[r²SCAN] ordered Mg0.75Zn0.25Pd (space group #139): theoretical band-gap energy = 0.00 eV
[r²SCAN+rVV10] MgLa3Ba3Se8 (space group #166): theoretical band-gap energy = 0.00 eV
[HSE06] SnPtNi2 (space group #225): theoretical band-gap energy = 0.00 eV
[HSE06] Mn3YBa2O8 (space group #123): theoretical band-gap energy = 0.00 eV
[r²SCAN] Ru3Sc3Ge2B (space group #189): theoretical band-gap energy = 0.00 eV
[HSE06] AlCo3 (space group #221): theoretical band-gap energy = 0.00 eV
[HSE06] K3CdBr5 (space group I4/mcm): theoretical band-gap energy = 3.96 eV
[HSE06] Ga2CaAs2 (space group #10): theoretical band-gap energy = 1.05 eV
[HSE06] C16H24N6O6S2 (space group #2): theoretical band-gap energy = 5.04 eV
[HSE06] Pu2Tl3SbSe6 (space group #12): theoretical band-gap energy = 1.33 eV
[HSE06] Al3GdPb2O8 (space group #224): theoretical band-gap energy = 4.06 eV
[r²SCAN+rVV10] CuAgLiBr4 (space group #74): theoretical band-gap energy = 0.21 eV